DFT results

Crystal	Space group	System	Functional	Remark	Result	experiment
β-Ga1.75Al0.25O3/β-In0.5Al1.5O3 on β-Al0.75Ga1.25O3(−201)	-	-	a dielectric-dependent hybrid+SOC	this method failed a lab check: barrier for holes	valence band step from β-In0.5Al1.5O3 to β-Ga1.75Al0.25O3 -0.0351 eV	-
Fm-3m TiN (100)/P63/mmc K3Sb (10-11) stack	-	-	r2SCAN+rVV10	-	shortest nearest-neighbour distance across the interface 2.86 Å; interfacial dipole 1.25 eV	-
P63/mmc BN (0001)/F-43m GaP (110) stack	-	-	r2SCAN+rVV10	-	work of separation 0.262 J/m^2; shortest nearest-neighbour distance across the interface 3.40 Å; interfacial dipole -0.240 eV	-
monolayer InSe on In(101)	-	-	r2SCAN+rVV10 with HSE06 band edges	this method failed a lab check: a barrier's change between two contacts, against spectra	φBn 0.139 eV; φBp 2.27 eV	-
P63/mmc Mg (0001)/I4/mmm In (101) stack	-	-	r2SCAN+rVV10	-	work of separation 1.15 J/m^2; shortest nearest-neighbour distance across the interface 2.92 Å; contact potential difference V_CPD -0.0742 eV	-
rhombohedral Ba3 O6 Ti1	R3c	-	G0W0 with spin-orbit coupling	-	computed electronic band gap 6.19 eV	-
I4/mcm FeSn2 (110)/P-31m PbSb2O6 (11-20) stack	-	-	r2SCAN+rVV10	this method failed a lab check: work of separation	work of separation 1.91 J/m^2	-
F-43m ZnTe (110)/I-42d ZnSnSb2 (110) stack	-	-	r2SCAN+rVV10	-	work of separation 1.01 J/m^2; shortest nearest-neighbour distance across the interface 2.59 Å; interfacial dipole 0.0250 eV	-
P63mc AlN (10-10)/C2/m MnPS3 (001) stack	-	-	r2SCAN+rVV10	-	work of separation 0.459 J/m^2; shortest nearest-neighbour distance across the interface 2.98 Å; interfacial dipole 0.205 eV	-
P4/nmm LiOH (001) with a Fm-3m Pt (100) overlayer	-	-	r2SCAN+rVV10 with HSE06 band edges	this method failed a lab check: a barrier's change between two metals on one substrate	φBn 3.31 eV; φBp 2.88 eV	-
P4/nmm LaSF (001) with a P63/mmc C (0001) overlayer	-	-	r2SCAN+rVV10 with HSE06 band edges	this method failed a lab check: a barrier's change between two metals on one substrate	φBn 0.152 eV; φBp 2.20 eV	-
F-43m AlSb (111)B with a Fm-3m Au (111) overlayer	-	-	r2SCAN+rVV10 with HSE06 band edges	this method failed a lab check: a barrier's change between two metals on one substrate	φBn 1.16 eV; φBp 0.390 eV	Au on AlSb: Schottky barrier for electrons 1.03 eV (300 K, n-type, chemically etched surface, I-V), Schottky barrier for holes 0.56 eV (p-type)
P-4m2 InGaAs2 (100) [zincblende (110)]/I-42d CdGeAs2 (110) stack	-	-	r2SCAN+rVV10	-	work of separation 1.44 J/m^2; shortest nearest-neighbour distance across the interface 2.42 Å; interfacial dipole 0.118 eV	-
P63/mmc Re (10-10)/Pnma Co2Si (101) stack, fit 2	-	-	r2SCAN+rVV10	-	work of separation 5.59 J/m^2; shortest nearest-neighbour distance across the interface 2.30 Å; contact potential difference V_CPD -0.155 eV	-
orthorhombic Co1 Ni3	Pmma	(021) surface	r²SCAN	-	γ_surf 2.29 J/m^2	-
Fm-3m ScAs (100)/Pm-3m TmIn3 (110) stack	-	-	r2SCAN+rVV10	-	work of separation 1.29 J/m^2; shortest nearest-neighbour distance across the interface 2.78 Å; contact potential difference V_CPD 0.715 eV	-
Fm-3m Li2Te(110) on F-43m GaN(100), fit 2	-	-	r2SCAN+rVV10	-	work of separation 1.65 J/m^2; shortest nearest-neighbour distance across the interface 1.92 Å; interfacial dipole 0.0290 eV	-
Mg0.5625Hg0.4375Se/Mg0.5Cd0.5Se on ZnTe(001)	-	-	HSE06+SOC	-	conduction band step from Mg0.5625Hg0.4375Se to Mg0.5Cd0.5Se 0.523 eV; valence band step from Mg0.5Cd0.5Se to Mg0.5625Hg0.4375Se 0.248 eV; computed Eg(Hg0.4375Mg0.5625Se) 1.54 eV; computed Eg(Cd0.5Mg0.5Se) 2.31 eV	-
film of I-42d SiO2 (110) on F-43m ZnSe (100)	-	-	r2SCAN+rVV10 with HSE06 band edges	-	valence band step from ZnSe to SiO2 -3.12 eV; conduction band step from ZnSe to SiO2 2.36 eV	-
Im-3m W (110)/Ima2 Ca2Al2O5 (010) stack	-	-	r2SCAN+rVV10	-	shortest nearest-neighbour distance across the interface 1.92 Å; interfacial dipole 1.66 eV	-
R-3m MgCN2(11-20) on R3m GeTe(11-20)	-	-	r2SCAN+rVV10 with HSE06 band edges	-	valence band step from GeTe to MgCN2 -2.41 eV; conduction band step from GeTe to MgCN2 1.92 eV	-
R-3m CdCl2 (0001)/Cmcm InPO4 (010) stack	-	-	r2SCAN+rVV10	-	work of separation 0.340 J/m^2; shortest nearest-neighbour distance across the interface 2.23 Å; interfacial dipole 0.0705 eV	-
Im-3m Mo (100)/Fm-3m TiC (100) stack	-	-	r2SCAN+rVV10	-	work of separation 5.22 J/m^2; shortest nearest-neighbour distance across the interface 2.08 Å; contact potential difference V_CPD -0.557 eV	-
PtY deposited on ZrO2	-	-	r²SCAN	a learned potential made the glass	work function of the metal surface exposed by separating the interface 3.08 eV; work of separation with slabs frozen at the interface geometry 3.07 J/m^2	-
Sr3Pt deposited on HfSiO4	-	-	r²SCAN	a learned potential made the glass	work function of the metal surface exposed by separating the interface 2.56 eV	-
tetragonal F4 In2 Mg1	P42/mbc	-	HSE	-	computed minimum direct band gap 2.22 eV; computed Eg (with SOC) 2.15 eV	-
Pa-3 MgTe2 (100)/P21 HfZrO4 (001) [ferroelectric hafnia (100)] stack	-	-	r2SCAN+rVV10	-	work of separation 0.819 J/m^2; shortest nearest-neighbour distance across the interface 2.04 Å; interfacial dipole 0.292 eV	-
P42/mnm RuO2 (100)/P2/c YTaO4 (001) stack, fit 2	-	-	r2SCAN+rVV10	this method failed a lab check: work of separation	work of separation 2.04 J/m^2	-
amorphous SiO2/HfO2 with a mixed-oxide dipole layer (50% Al, 50% Sn)	-	-	r²SCAN	a learned potential made the glass	ΔVth 0.034 V; thickness added by the inserted layer 2.37 Å; (E − E_crystalline oxide) per cation 0.635 eV	-
Ti (0001)/Sc2O3 (110) interface	-	-	r2SCAN+rVV10	this method failed a lab check: a work of adhesion's change between two substrates	work of separation 2.07 J/m^2; min(W_sep, 2γ_metal) 2.07 J/m^2; contact angle 97.9 deg	-
Fm-3m Au (110)/I4/mmm PbF4 (001) stack, fit 2	-	-	r2SCAN+rVV10	-	shortest nearest-neighbour distance across the interface 2.45 Å; interfacial dipole -3.39 eV	-
KNaFeAlO4	P41	-	r2SCAN+U	-	D_calc 3.05 g/cc	-